Simulation summary

| crystal | symmetry | system | functional | result |
|---|---|---|---|---|
| Ti5O | C2/c | (21-1) surface | r²SCAN | surface energy 2.29 J m⁻² |
| Cd4 Hg1 Te5 | I$\bar{4}$ | (210)-oriented surface | r2SCAN+rVV10 | surface energy 0.35 J m⁻² |
| Ba1 Cl12 Mn4 | Im$\bar{3}$ | - | r2SCAN+U+rVV10 | density of states at the Fermi energy 0.23 per eV per atom |
| Ca1 In2 Pt1 | Cmcm | (010)-oriented surface | r2SCAN+rVV10 | surface energy 0.99 J m⁻² |
| Mo2 Na2 O7 | Cmce | - | HSE | total magnetic moment per atom 0.00 μB per atom |
| half-Heusler MgPdSb | - | - | the Boltzmann equation for a metal (on r2SCAN's electron-phonon coupling, with PBEsol's spin-orbit correction) | electron λ$_{mfp}$ (300 K, r2SCAN, any SOC correction applied) 11.2 nm; ρ$_{ph}$(300 K) 11.22 uOhm cm; electrical resistivity of a square nanowire 8 nm wide at room temperature (r2SCAN, with any SOC correction) 23.6 uOhm cm; τ$_{Drude}$ (300 K, r2SCAN, SOC-corrected where applicable) 11.9 fs; resistivity anisotropy ρ$_{max}$/ρ$_{min}$ (r2SCAN, with any spin-orbit correction) 1.00; r2SCAN electron-phonon resistivity at room temperature in the lowest-resistivity direction, including any SOC correction 11.22 uOhm cm |
| phenacite-type Ge$_{3}$N$_{4}$ | - | - | HSE | computed E$_{g}$ (direct) 3.70 eV |
| Ca1 Ho6 Se8 | Fm$\bar{3}$m | - | r²SCAN | atomic volume 24.7 Å^3/atom |
| La1 Mg1 O6 Sr1 Ta1 | Pc | - | DD-r2SCANH with spin-orbit coupling | computed band gap 6.78 eV |
| Bi4 Ca1 O9 | P2/c | - | Boltzmann equation in r2SCAN | Wigner coherence term as a fraction of the total lattice thermal conductivity at room temperature (r2SCAN, Boltzmann transport) 29.33 %; anisotropy factor κ$_{lat}$(max)/κ$_{lat}$(min) at room temperature from the BTE with the r2SCAN meta-GGA 1.34; 300 K lattice thermal conductivity (LTC) in the lowest-κ direction from r2SCAN Boltzmann transport calculations 1.37 W/m·K; average relative linewidth ⟨Γ/ω⟩ at room temperature from the r2SCAN phonon Boltzmann equation 4.31 %; Tr(κ$_{L}$)/3 at room temperature from DFT (r2SCAN) and the Boltzmann transport equation 1.54 W/m·K |
| In1 S1 Sc2 | P6$_{3}$/mmc | spin-orbit: if heavy | phonons alone in r2SCAN, at 300 K | ρ$_{ph}$(300 K) 36.53 uOhm cm; electron λ$_{mfp}$ (300 K, r2SCAN, any SOC correction applied) 5.5 nm |
| Ag1 Bi1 O2 | P2$_{1}$/m | - | a fit to the RPA's screening (on r2SCAN's bands) | range-separation parameter μ 1.30 Å⁻¹ |